First-principles data

Formula  Symmetry  Method  Result
Mg₂Rh  Cmcm  r2SCAN  unscreened free-carrier plasma energy ħω_p 4.82 eV; smallest eigenvalue of the unscreened plasma frequency tensor 3.79 eV; ħω of the lowest plasmon 13.36 eV; Q_LSP (−ε′/ε″) at 633 nm 0.48; solar absorptance of an opaque sample 40 %; luminous transmittance of a 10 nm thick film 32 %
PRh₂SiSr  I4mm  r2SCAN  unscreened free-carrier plasma energy ħω_p 3.62 eV; smallest eigenvalue of the unscreened plasma frequency tensor 3.48 eV; ħω of the lowest plasmon 15.93 eV; solar absorptance of an opaque sample 49 %; luminous transmittance of a 10 nm thick film 30 %; hyperbolic window width 0.00 eV
ScAg2In4  P4/mmm  r2SCAN  unscreened free-carrier plasma energy ħω_p 5.13 eV; smallest eigenvalue of the unscreened plasma frequency tensor 4.73 eV; ħω of the lowest plasmon 11.68 eV; Q_LSP (−ε′/ε″) at 633 nm 0.23; solar absorptance of an opaque sample 37 %; luminous transmittance of a 10 nm thick film 19 %
Ca₂GePd₄Sb₃  P-4m2  r2SCAN  unscreened free-carrier plasma energy ħω_p 4.76 eV; smallest eigenvalue of the unscreened plasma frequency tensor 4.35 eV; ħω of the lowest plasmon 13.55 eV; Q_LSP (−ε′/ε″) at 633 nm 0.94; solar absorptance of an opaque sample 37 %; luminous transmittance of a 10 nm thick film 52 %
InTi₃Zn₂  P4/mmm  r2SCAN  unscreened free-carrier plasma energy ħω_p 3.74 eV; smallest eigenvalue of the unscreened plasma frequency tensor 2.21 eV; ħω of the lowest plasmon 14.43 eV; solar absorptance of an opaque sample 45 %; luminous transmittance of a 10 nm thick film 25 %; hyperbolic window width 0.00 eV
Co₂Sb₂Sr  I4/mmm  r2SCAN  unscreened free-carrier plasma energy ħω_p 3.92 eV; smallest eigenvalue of the unscreened plasma frequency tensor 3.75 eV; ħω of the lowest plasmon 15.22 eV; solar absorptance of an opaque sample 52 %; luminous transmittance of a 10 nm thick film 38 %; hyperbolic window width 0.00 eV
La3Ir2Ge4  C2/m  r2SCAN  unscreened free-carrier plasma energy ħω_p 2.86 eV; smallest eigenvalue of the unscreened plasma frequency tensor 1.98 eV; ħω of the lowest plasmon 14.13 eV; solar absorptance of an opaque sample 50 %; luminous transmittance of a 10 nm thick film 31 %; hyperbolic window width 0.00 eV
InLa₂Sc  I4/mmm  r2SCAN  unscreened free-carrier plasma energy ħω_p 3.34 eV; smallest eigenvalue of the unscreened plasma frequency tensor 3.23 eV; ħω of the lowest plasmon 11.28 eV; Q_LSP (−ε′/ε″) at 633 nm 0.25; solar absorptance of an opaque sample 37 %; luminous transmittance of a 10 nm thick film 19 %
CuGeSc  P-62m  r2SCAN  unscreened free-carrier plasma energy ħω_p 1.83 eV; smallest eigenvalue of the unscreened plasma frequency tensor 1.46 eV; ħω of the lowest plasmon 16.03 eV; solar absorptance of an opaque sample 50 %; luminous transmittance of a 10 nm thick film 24 %; hyperbolic window width 0.00 eV
InLa₂Pt₂  Cmmm  r2SCAN  unscreened free-carrier plasma energy ħω_p 3.64 eV; smallest eigenvalue of the unscreened plasma frequency tensor 3.13 eV; ħω of the lowest plasmon 12.19 eV; Q_LSP (−ε′/ε″) at 633 nm 0.09; solar absorptance of an opaque sample 46 %; luminous transmittance of a 10 nm thick film 34 %
BiPd₂  Cmcm  r2SCAN  unscreened free-carrier plasma energy ħω_p 5.03 eV; smallest eigenvalue of the unscreened plasma frequency tensor 4.23 eV; ħω of the lowest plasmon 13.01 eV; Q_LSP (−ε′/ε″) at 633 nm 0.16; solar absorptance of an opaque sample 36 %; luminous transmittance of a 10 nm thick film 19 %
Pd4AuGa  Cmmm  r2SCAN  unscreened free-carrier plasma energy ħω_p 5.05 eV; smallest eigenvalue of the unscreened plasma frequency tensor 3.82 eV; Q_LSP (−ε′/ε″) at 633 nm 0.61; solar absorptance of an opaque sample 34 %; luminous transmittance of a 10 nm thick film 30 %; hyperbolic window width 0.00 eV
Pt₁₂Sn₃Ta  P4/mmm  r2SCAN  unscreened free-carrier plasma energy ħω_p 2.26 eV; smallest eigenvalue of the unscreened plasma frequency tensor 1.76 eV; ħω of the lowest plasmon 22.85 eV; solar absorptance of an opaque sample 44 %; luminous transmittance of a 10 nm thick film 11 %; hyperbolic window width 0.00 eV
iron monoaluminide (FeAl)  Imma  r2SCAN  unscreened free-carrier plasma energy ħω_p 2.67 eV; ħω of the lowest plasmon 18.62 eV; solar absorptance of an opaque sample 47 %; luminous transmittance of a 10 nm thick film 28 %; average interband ε₂ between 800 and 2500 nm 38
YZr4Ru5  P4/mmm  r2SCAN  unscreened free-carrier plasma energy ħω_p 4.45 eV; smallest eigenvalue of the unscreened plasma frequency tensor 4.13 eV; ħω of the lowest plasmon 11.47 eV; solar absorptance of an opaque sample 45 %; luminous transmittance of a 10 nm thick film 25 %; hyperbolic window width 0.00 eV
Ba₂InRh  Amm2  r2SCAN  unscreened free-carrier plasma energy ħω_p 2.48 eV; smallest eigenvalue of the unscreened plasma frequency tensor 1.53 eV; ħω of the lowest plasmon 8.36 eV; Q_LSP (−ε′/ε″) at 633 nm 0.10; solar absorptance of an opaque sample 46 %; luminous transmittance of a 10 nm thick film 35 %
Ni5PtZn2  Cmmm  r2SCAN  unscreened free-carrier plasma energy ħω_p 5.34 eV; smallest eigenvalue of the unscreened plasma frequency tensor 5.12 eV; Q_LSP (−ε′/ε″) at 633 nm 0.48; solar absorptance of an opaque sample 32 %; luminous transmittance of a 10 nm thick film 22 %; hyperbolic window width 0.00 eV
BPt₂Rh  Pmmn  r2SCAN  unscreened free-carrier plasma energy ħω_p 5.11 eV; smallest eigenvalue of the unscreened plasma frequency tensor 3.90 eV; Q_LSP (−ε′/ε″) at 633 nm 0.64; solar absorptance of an opaque sample 32 %; luminous transmittance of a 10 nm thick film 27 %; hyperbolic window width 0.00 eV
BaAg5Al7  Imm2  r2SCAN  unscreened free-carrier plasma energy ħω_p 4.62 eV; smallest eigenvalue of the unscreened plasma frequency tensor 4.33 eV; ħω of the lowest plasmon 11.77 eV; Q_LSP (−ε′/ε″) at 633 nm 0.26; solar absorptance of an opaque sample 33 %; luminous transmittance of a 10 nm thick film 15 %
ScHf3Ir12  P4/mmm  r2SCAN  unscreened free-carrier plasma energy ħω_p 5.66 eV; smallest eigenvalue of the unscreened plasma frequency tensor 5.36 eV; ħω of the lowest plasmon 13.94 eV; Q_LSP (−ε′/ε″) at 633 nm 0.01; solar absorptance of an opaque sample 38 %; luminous transmittance of a 10 nm thick film 23 %
HfRh₂Y  P4/mmm  r2SCAN  unscreened free-carrier plasma energy ħω_p 5.62 eV; smallest eigenvalue of the unscreened plasma frequency tensor 4.67 eV; ħω of the lowest plasmon 11.94 eV; Q_LSP (−ε′/ε″) at 633 nm 0.30; solar absorptance of an opaque sample 43 %; luminous transmittance of a 10 nm thick film 43 %
Bi₂CaCu₂O₄Te₂  I4/mmm  r2SCAN+rVV10  unscreened free-carrier plasma energy ħω_p 2.85 eV; smallest eigenvalue of the unscreened plasma frequency tensor 1.21 eV; ħω of the lowest plasmon 1.80 eV; above-plasmon transparency window width 0.00 eV; solar absorptance of an opaque sample 66 %; luminous transmittance of a 10 nm thick film 89 %
GaNi  C2/m  r2SCAN  unscreened free-carrier plasma energy ħω_p 4.91 eV; smallest eigenvalue of the unscreened plasma frequency tensor 3.39 eV; ħω of the lowest plasmon 15.80 eV; Q_LSP (−ε′/ε″) at 633 nm 0.33; solar absorptance of an opaque sample 41 %; luminous transmittance of a 10 nm thick film 36 %
GaIr₄Sc₂Si₃  P-4m2  r2SCAN  unscreened free-carrier plasma energy ħω_p 3.88 eV; smallest eigenvalue of the unscreened plasma frequency tensor 3.05 eV; ħω of the lowest plasmon 20.42 eV; Q_LSP (−ε′/ε″) at 633 nm 0.02; solar absorptance of an opaque sample 45 %; luminous transmittance of a 10 nm thick film 28 %